DFT results

Ga$_2$SeS [P6$_3$mc], nanosheet, 3L; PBE+D3 (remark: doubtful); ionization potential: 4.9 eV
coloradoite (HgTe), (110)-oriented surface, 6.9-Å-thick slab; r²SCAN; ionization potential: 5.1 eV [experiment: HgTe (F-43m): ionisation energy 5.5 eV (photoelectric threshold)]
theta-Al$_2$O$_3$(100), 17.4-Å-thick slab; PBE0@PBE; ionization potential: 8.6 eV
InGa5As6 [Cm], (010) surface, 18.6 Å film; HSE06+D3(BJ); ionization potential: 5.3 eV
CdSb(010) [Pbca], 8.2-Å-thick slab; PBE+D3(BJ); ionization potential: 4.4 eV
Sn4SSe2Te [Pm], sheet, 1 layer; rev-vdW-DF2; ionization potential: 4.3 eV
ZrTiSn$_2$S$_8$, nanosheet; LAK; ionization potential: 7.0 eV
MgSnAs$_2$(11-20) [R3m], 8.7-Å-thick slab; PBE; ionization potential: 5.1 eV
SnPtTeSSe$_2$, neutral $\mathrm{Se_{Pt}}$ center in a sheet, 36-atom supercell; PBEsol (remark: doubtful); ionization potential: 5.5 eV
SnGe(110) [F-43m], film thickness: 6.6 Å, termination: H; PBEsol; ionization potential: 4.7 eV
HfSe$_2$, nanosheet; HSE06; ionization potential: 6.0 eV
Janus SnSSe [P3m1], nanosheet, 3L; r2SCAN+D3(BJ) (remark: doubtful); ionization potential: 6.7 eV
In$_2$WO$_6$(001) [P4$_2$/mnm], 9.6-Å-thick slab; HSE06; ionization potential: 5.8 eV
CaF2 [Fm-3m], (111) surface, 12.6 Å film; r²SCAN; ionization potential: 8.5 eV [experiment: CaF2 (Fm-3m): ionisation energy 11.96 eV (printed as work function, counted from valence band top)]
AlSe [C2/m], sheet, 2 layers; r2SCAN+D4; ionization potential: 5.2 eV
zinc-blende SiC(110), film thickness: 10.8 Å, termination: H; WC; ionization potential: 5.1 eV
BaSrF$_4$(11-20) [R-3m], 8.6-Å-thick slab; PBE; ionization potential: 6.5 eV
NaCl-type CaSe(110), 12.5-Å-thick slab; r²SCAN; ionization potential: 4.6 eV
Mg$_3$Zn$_2$O$_5$(100) [C2/m], 8.7-Å-thick slab; PBEsol; ionization potential: 4.2 eV
tetradymite-type Sb$_2$SeTe$_2$ [R-3m], nanosheet, 1L nanosheet; HSE06; ionization potential: 5.1 eV
Si$_2$Se$_3$S, nanosheet; PBEsol; ionization potential: 6.0 eV
GeSe, nanosheet; PBEsol; ionization potential: 4.3 eV
KYF$_4$(11-20) [R-3m], 4.0-Å-thick slab; rev-vdW-DF2; ionization potential: 8.0 eV
MoSTe [P63mc], sheet, 1 layer; r²SCAN (remark: doubtful); ionization potential: 4.6 eV